First-principles data

When Zr3FeAl3Sn2 (P-62m) is calculated with r2SCAN meta-GGA, the field gradient Vzz (Zr) is -3.43 ×10²¹ V/m², the field gradient's asymmetry (Zr) is 0.12, the quadrupole coupling size (Zr) is 14.6 MHz, the highest NQR line (Zr) is 4.36 MHz, the field gradient Vzz (Fe) is 2.22 ×10²¹ V/m² and the field gradient's asymmetry (Fe) is 0.00.

When TlVSbI6 (P312) is calculated with r2SCAN+U+rVV10, the field gradient Vzz (Tl) is -2.29 ×10²¹ V/m², the field gradient's asymmetry (Tl) is 0.01, the field gradient Vzz (V) is 0.128 ×10²¹ V/m², the field gradient's asymmetry (V) is 0.00, the quadrupole coupling size (V) is 0.161 MHz and the highest NQR line (V) is 0.035 MHz.

When Ca3BCNBr2 (Pnma) is calculated with r2SCAN meta-GGA, the field gradient Vzz (N) is -1.11 ×10²¹ V/m², the field gradient's asymmetry (N) is 0.39, the quadrupole coupling size (N) is 0.548 MHz and the highest NQR line (N) is 0.465 MHz.

When EuMoF6 (R-3) is calculated with r2SCAN+U, the field gradient Vzz (Mo) is -3.38 ×10²¹ V/m², the field gradient's asymmetry (Mo) is 0.37, the quadrupole coupling size (Mo) is 1.80 MHz, the highest NQR line (Mo) is 0.526 MHz, the field gradient Vzz (F) is 8.07 ×10²¹ V/m² and the field gradient's asymmetry (F) is 0.17.

When CaYPd4In2 (P-6m2) is calculated with r2SCAN meta-GGA, the field gradient Vzz (Ca) is -2.15 ×10²¹ V/m², the field gradient's asymmetry (Ca) is 0.00, the quadrupole coupling size (Ca) is 2.12 MHz, the highest NQR line (Ca) is 0.454 MHz, the field gradient Vzz (Y) is -4.74 ×10²¹ V/m² and the field gradient's asymmetry (Y) is 0.00.

We ran r2SCAN meta-GGA on NbV6W5 (Immm) and found that its field gradient Vzz (Nb) is -1.34 ×10²¹ V/m², its field gradient's asymmetry (Nb) is 0.58, its quadrupole coupling size (Nb) is 10.4 MHz and its highest NQR line (Nb) is 1.68 MHz.

We ran r2SCAN+rVV10 on Ag2GaSnSe4 (I-4) and found that its field gradient Vzz (Se) is -16.9 ×10²¹ V/m² and its field gradient's asymmetry (Se) is 0.82.

We ran r2SCAN meta-GGA on K3AgZn2F9 (P-3m1) and found that its field gradient Vzz (Ag) is -0.46 ×10²¹ V/m², its field gradient's asymmetry (Ag) is 0.00, its field gradient Vzz (Zn) is 0.06 ×10²¹ V/m², its field gradient's asymmetry (Zn) is 0.00, its quadrupole coupling size (Zn) is 0.183 MHz and its highest NQR line (Zn) is 0.055 MHz.

When Cu4Au5Ga2 (C2/m) is calculated with r2SCAN meta-GGA, the field gradient Vzz (Ga) is -2.14 ×10²¹ V/m², the field gradient's asymmetry (Ga) is 0.70, the quadrupole coupling size (Ga) is 8.83 MHz and the highest NQR line (Ga) is 4.76 MHz.

We ran r2SCAN meta-GGA on Ag2(NO3)Cl (Pnma) and found that its field gradient Vzz (N) is -1.11 ×10²¹ V/m², its field gradient's asymmetry (N) is 0.06, its quadrupole coupling size (N) is 0.551 MHz, its highest NQR line (N) is 0.421 MHz, its field gradient Vzz (Cl) is 3.03 ×10²¹ V/m² and its field gradient's asymmetry (Cl) is 0.29.

We ran r2SCAN meta-GGA on V6WCr (Cmmm) and found that its field gradient Vzz (W) is -3.18 ×10²¹ V/m² and its field gradient's asymmetry (W) is 0.80.

When Zr3Ti3Ga2Si (P-62m) is calculated with r2SCAN meta-GGA, the field gradient Vzz (Zr) is -2.60 ×10²¹ V/m², the field gradient's asymmetry (Zr) is 0.52, the quadrupole coupling size (Zr) is 11.1 MHz, the highest NQR line (Zr) is 3.17 MHz, the field gradient Vzz (Ti) is 2.07 ×10²¹ V/m² and the field gradient's asymmetry (Ti) is 0.53.